Computed values

With DFT-PBEsol, we obtain for TiWGe2Si2(100) (space group C2, No. 5) (6.2 Å film) a ⟨dNN⟩ of 2.538 Å, a height difference between the highest and lowest nuclei in the film of 4.610 Å and a shortest interatomic distance d_min of 2.438 Å. Calculations on Mg2AuCd(110) (space group Fm-3m, No. 225) (7.1 Å film) with DFT-PBEsol yield a ⟨dNN⟩ of 2.844 Å, a height difference between the highest and lowest nuclei in the film of 5.440 Å and a shortest interatomic distance d_min of 2.754 Å. With DFT-PBEsol, we obtain for a (110) film of cobalt disilicide (about 9 Å thick, with Mo for the outermost Si) a ⟨dNN⟩ of 2.301 Å, a thickness between the outermost atoms of 8.064 Å and a first-neighbor distance from a substitutional site to the film's host atoms of 2.403 Å. With DFT-PBEsol, we obtain for manganese selenide(001) (space group Fm-3m, No. 225) (5.2 Å film) (remark: not the ground state) a ⟨dNN⟩ of 2.602 Å, a height difference between the highest and lowest nuclei in the film of 3.034 Å and a shortest interatomic distance d_min of 2.602 Å. With DFT-PBE, we obtain for Ni3Te2(010) (space group P21/m, No. 11) (3.8 Å film) a ⟨dNN⟩ of 2.401 Å, a height difference between the highest and lowest nuclei in the film of 2.923 Å and a shortest interatomic distance d_min of 2.275 Å. Calculations on ordered Sc0.5In0.5N(110) (space group P4/mmm, No. 123) (4.6 Å film) with DFT-PBEsol yield a ⟨dNN⟩ of 2.182 Å, a height difference between the highest and lowest nuclei in the film of 2.379 Å and a shortest interatomic distance d_min of 2.089 Å. With DFT-PBEsol, we obtain for ordered PbSe0.4Te0.6(010) (space group C2/m, No. 12) (9.5 Å film) a ⟨dNN⟩ of 3.037 Å, a height difference between the highest and lowest nuclei in the film of 6.346 Å and a shortest interatomic distance d_min of 2.920 Å. Calculations on ε-titanium monoxide(10-10) (7.1 Å film) with DFT (LDA) yield a ⟨dNN⟩ of 1.991 Å, a height difference between the highest and lowest nuclei in the film of 5.267 Å and a shortest interatomic distance d_min of 1.961 Å. With DFT-PBEsol, we obtain for Si2GeN4(010) (space group P21/m, No. 11) (4.4 Å film) a ⟨dNN⟩ of 1.700 Å, a height difference between the highest and lowest nuclei in the film of 3.671 Å and a shortest interatomic distance d_min of 1.615 Å. Calculations on a sheet of Sn4SeS7 (space group P3m1) (1 layer) with PBE+D3(BJ) yield a ⟨dNN⟩ of 2.596 Å, a thickness between the outermost atoms of 3.132 Å and a unit-cell parameter a of 7.365 Å. With DFT-PBEsol, we obtain for ZrNbCN(11-20) (space group R3m, No. 160) (4.8 Å film) a ⟨dNN⟩ of 2.151 Å, a height difference between the highest and lowest nuclei in the film of 3.240 Å and a shortest interatomic distance d_min of 2.088 Å. With DFT-PBE, we obtain for ordered W0.6Mo0.4(010) (space group Fmmm, No. 69) (9.0 Å film) a ⟨dNN⟩ of 2.682 Å, a height difference between the highest and lowest nuclei in the film of 6.616 Å and a shortest interatomic distance d_min of 2.670 Å. Calculations on C16 Zr2Ni(101) (space group I4/mcm, No. 140) (8.2 Å film) with DFT-PBE yield a ⟨dNN⟩ of 2.622 Å, a height difference between the highest and lowest nuclei in the film of 6.640 Å and a shortest interatomic distance d_min of 2.548 Å. With DFT-PBE, we obtain for HfMoP2(010) (space group Imm2, No. 44) (3.4 Å film) a ⟨dNN⟩ of 2.440 Å, a height difference between the highest and lowest nuclei in the film of 4.839 Å and a shortest interatomic distance d_min of 2.409 Å. With DFT-PBEsol, we obtain for the (001) surface of B20 CoSi (space group P213) (4.4 Å film) a ⟨dNN⟩ of 2.269 Å, a height difference between the highest and lowest nuclei in the film of 2.834 Å and a shortest interatomic distance d_min of 2.256 Å. Calculations on ferroelectric orthorhombic hafnium oxide(100) (5.3 Å film) with DFT-PBE yield a ⟨dNN⟩ of 1.999 Å, a height difference between the highest and lowest nuclei in the film of 4.550 Å and a shortest interatomic distance d_min of 1.982 Å. With DFT-PBEsol, we obtain for cobalt(II) selenide(11-20) (space group P63/mmc, No. 194) (8.9 Å film) a ⟨dNN⟩ of 2.306 Å, a height difference between the highest and lowest nuclei in the film of 7.240 Å and a shortest interatomic distance d_min of 2.227 Å. With DFT-PBEsol, we obtain for orthorhombic palladium monosilicide(100) (11.1 Å film) a ⟨dNN⟩ of 2.406 Å, a height difference between the highest and lowest nuclei in the film of 10.03 Å and a shortest interatomic distance d_min of 2.360 Å. With DFT-r2SCAN, we obtain for Ti2RuCu(110) (space group P4/mmm, No. 123) (8.6 Å film) a ⟨dNN⟩ of 2.570 Å, a height difference between the highest and lowest nuclei in the film of 6.687 Å and a shortest interatomic distance d_min of 2.520 Å. With PBE+D3(BJ), we obtain for a sheet of ordered SnS1.4Se0.6 (space group Cm, No. 8) (2 layers) a ⟨dNN⟩ of 2.607 Å, a thickness between the outermost atoms of 9.236 Å and an average spacing between adjacent layers of 5.901 Å. Calculations on the (100) surface of Pd2InSb (space group Pmn21) (3.9 Å film) with DFT-PBEsol yield a ⟨dNN⟩ of 2.633 Å, a height difference between the highest and lowest nuclei in the film of 3.107 Å and a shortest interatomic distance d_min of 2.612 Å. With DFT-PBE, we obtain for the (11-20) surface of CdZn2O3 (space group P3m1) (6.7 Å film) a ⟨dNN⟩ of 1.965 Å, a height difference between the highest and lowest nuclei in the film of 5.559 Å and a shortest interatomic distance d_min of 1.877 Å. With DFT-PBE, we obtain for IrCoGeSi(100) (space group P21, No. 4) (4.7 Å film) a ⟨dNN⟩ of 2.393 Å, a height difference between the highest and lowest nuclei in the film of 3.144 Å and a shortest interatomic distance d_min of 2.368 Å. With DFT-PBEsol, we obtain for TiVGe4(110) (space group F222, No. 22) (4.2 Å film) a ⟨dNN⟩ of 2.554 Å, a height difference between the highest and lowest nuclei in the film of 2.955 Å and a shortest interatomic distance d_min of 2.504 Å. Calculations on the (001) surface of Zr2AlN3 (space group I4/mmm) (6.7 Å film) with DFT-PBEsol yield a ⟨dNN⟩ of 2.066 Å, a height difference between the highest and lowest nuclei in the film of 4.225 Å and a shortest interatomic distance d_min of 2.020 Å. With DFT-PBEsol, we obtain for BAlN2(11-20) (space group P3m1, No. 156) (8.6 Å film) a ⟨dNN⟩ of 1.593 Å, a height difference between the highest and lowest nuclei in the film of 7.455 Å and a shortest interatomic distance d_min of 1.441 Å. With DFT-PBE, we obtain for Li2Zn(11-20) (space group R3m, No. 160) (8.5 Å film) a ⟨dNN⟩ of 2.598 Å, a height difference between the highest and lowest nuclei in the film of 7.856 Å and a shortest interatomic distance d_min of 2.437 Å. With DFT-PBE, we obtain for silica(010) (space group Cc, No. 9) (8.8 Å film) a ⟨dNN⟩ of 1.581 Å, a height difference between the highest and lowest nuclei in the film of 7.664 Å and a shortest interatomic distance d_min of 1.539 Å. Calculations on NaBiSSe(11-20) (space group R3m, No. 160) (8.2 Å film) with DFT-PBEsol yield a ⟨dNN⟩ of 2.657 Å, a height difference between the highest and lowest nuclei in the film of 6.316 Å and a shortest interatomic distance d_min of 2.556 Å. Calculations on phi-AgIn2(101) (space group I4/mcm, No. 140) (6.7 Å film) with DFT-PBE yield a ⟨dNN⟩ of 2.891 Å, a height difference between the highest and lowest nuclei in the film of 5.239 Å and a shortest interatomic distance d_min of 2.849 Å. With DFT-PBEsol, we obtain for a (101) film of BaMn2P2 (about 11 Å thick, with As for the outermost P) a ⟨dNN⟩ of 2.444 Å, a thickness between the outermost atoms of 9.988 Å and a first-neighbor distance from a substitutional site to the film's host atoms of 2.311 Å. Calculations on the (10-10) face of niggliite (PtSn) (10.7 Å film) with DFT-r2SCAN yield a ⟨dNN⟩ of 2.710 Å, a height difference between the highest and lowest nuclei in the film of 9.328 Å and a shortest interatomic distance d_min of 2.688 Å.